DFT results

PBEsol predicts that a 2D form of CaH$_{2}$O$_{2}$ (ε$_{biax}$ = +1.5% in plane) has an electron affinity of 0.34 eV. PBE0@PBE gives a 2D form of WTe$_{2}$ (tungsten ditelluride) an electron affinity of 3.17 eV. PW91 predicts that a 2D form of AsBrZr (uniaxial ΔL/L$_{0}$ = -1.2% along the in-plane direction orthogonal to a shortest lattice vector) (remark: doubtful) has an electron affinity of 3.61 eV. LDA predicts that a 2D form of Sb$_{2}$Te$_{3}$ (antimony telluride) (ε$_{biax}$ = -1% in plane) has an electron affinity of 4.27 eV. PBEsol predicts that a sheet of SnCdSe2 (+3% uniaxial strain along a shortest lattice vector) (remark: doubtful) has an electron affinity of 4.27 eV. PBE predicts that a 2D form of NbReS$_{4}$ has an electron affinity of 4.50 eV. PBE predicts that a 2D form of GeS$_{6}$Sn$_{2}$ (keeping the Sn$_{2}$GeSe$_{6}$ lattice) has an electron affinity of 5.62 eV. LDA predicts that a 2D form of In$_{4}$SSe$_{2}$Te (remark: doubtful) has an electron affinity of 4.50 eV. LDA gives a 2D form of ordered WS$_{1.5}$Se$_{0.5}$ (uniaxially strained by +1.5% along a shortest lattice vector) (remark: doubtful) an electron affinity of 3.78 eV. PBEsol predicts that a 2D form of MoS$_{2}$Se$_{2}$W (ε$_{biax}$ = +1.6% in plane) has an electron affinity of 4.03 eV. PBEsol predicts that a sheet of WSSe (-0.8% biaxial strain in its plane) (remark: doubtful) has an electron affinity of 3.98 eV. HSE06 predicts that a 2D form of ordered W$_{0.5}$Mo$_{0.5}$S$_{2}$ has an electron affinity of 3.85 eV. PBE gives a 2D form of BiSb$_{3}$Se$_{6}$ an electron affinity of 5.01 eV. optB88-vdW gives a 2D form of HfSe$_{6}$Zr$_{2}$ an electron affinity of 5.32 eV. PBE predicts that a 2D form of ordered GeS$_{1.5}$Se$_{0.5}$ (remark: doubtful) has an electron affinity of 5.89 eV. PBEsol predicts that a 2D form of Cl$_{6}$CoCr (uniaxially strained by +4% along a shortest lattice vector) has an electron affinity of 5.42 eV. LDA predicts that a sheet of SnGeBi4Te8 has an electron affinity of 4.46 eV. r²SCAN+D3(BJ) gives a 2D form of Sb$_{2}$SeTe$_{2}$ (ε$_{biax}$ = +1.2% in plane) (remark: doubtful) an electron affinity of 4.21 eV. PW91 predicts that a sheet of BiGe2SbS5 (+1.5% biaxial strain in its plane) (remark: doubtful) has an electron affinity of 5.03 eV. HSE06@PBE predicts that a 2D form of Sb$_{2}$Se$_{2}$Te (uniaxial ΔL/L$_{0}$ = +0.75% along the in-plane direction orthogonal to a shortest lattice vector) has an electron affinity of 4.54 eV. PW91+SOC gives a 2D form of ClPZn$_{2}$ (keeping the Zn$_{2}$PBr lattice) (remark: doubtful) an electron affinity of 4.14 eV. PBE gives a 2D form of GeSe (germanium selenide) (ε$_{biax}$ = +1.6% in plane) an electron affinity of 3.49 eV. SCAN predicts that a 2D form of BiI$_{3}$ (bismuth triiodide) has an electron affinity of 4.09 eV. HSE06@PBE gives a 2D form of As$_{3}$Bi$_{2}$Br$_{3}$Ga$_{2}$ (keeping the Bi$_{2}$In$_{2}$As$_{3}$Br$_{3}$ lattice) (remark: doubtful) an electron affinity of 4.90 eV.